r²SCAN gives Dy5Si3C (space group P63/mcm) a wavelength (dip in reflectance) of 670 nm and a reflectance (dip in reflectance) of 41 %. r²SCAN+rVV10 predicts that TaS5 (space group P21/m) has a wavelength (dip in reflectance) of 440 nm and a reflectance (dip in reflectance) of 27 %. r²SCAN gives Ho3Cu4Sn4 (space group Immm) a wavelength (dip in reflectance) of 600 nm and a reflectance (dip in reflectance) of 45 %. r²SCAN predicts that CoPdGe4 (space group R-3m) has a wavelength (dip in reflectance) of 520 nm and a reflectance (dip in reflectance) of 48 %. r²SCAN predicts that Ti4ZnGaC2 (space group P-6m2) has a wavelength (dip in reflectance) of 660 nm and a reflectance (dip in reflectance) of 41 %. r²SCAN predicts that Y3NiPt2Sn3 (space group P-62m) has a wavelength (dip in reflectance) of 480 nm and a reflectance (dip in reflectance) of 42 %. r²SCAN gives BaLaPt2Zn2 (space group P-3m1) a wavelength (dip in reflectance) of 460 nm and a reflectance (dip in reflectance) of 37 %. r²SCAN predicts that V2MnB2 (space group Immm) has a wavelength (dip in reflectance) of 530 nm and a reflectance (dip in reflectance) of 49 %. r²SCAN gives Ca3RhIn3Ge2 (space group P-62m) a wavelength (dip in reflectance) of 420 nm and a reflectance (dip in reflectance) of 44 %. r²SCAN predicts that Y3ScRu4 (space group P4/mmm) has a wavelength (dip in reflectance) of 430 nm and a reflectance (dip in reflectance) of 34 %. r²SCAN predicts that Ca2Zn3In (space group Cm) has a wavelength (dip in reflectance) of 720 nm and a reflectance (dip in reflectance) of 63 %. r²SCAN predicts that Sr3Au6Sn2Si (space group P-3m1) has a wavelength (dip in reflectance) of 550 nm and a reflectance (dip in reflectance) of 46 %. r²SCAN predicts that ZrTi2CuN (space group P4/mmm) has a wavelength (dip in reflectance) of 530 nm and a reflectance (dip in reflectance) of 47 %. r²SCAN predicts that gamma-CuTi-type TiAg has a wavelength (dip in reflectance) of 440 nm and a reflectance (dip in reflectance) of 47 %. r²SCAN gives Cs3Ag2ZnF9 (space group P4/mmm) a wavelength (dip in reflectance) of 490 nm and a reflectance (dip in reflectance) of 0.0 %. r²SCAN gives Ca3Cu3Ga8 (space group Immm) a wavelength (dip in reflectance) of 620 nm and a reflectance (dip in reflectance) of 58 %.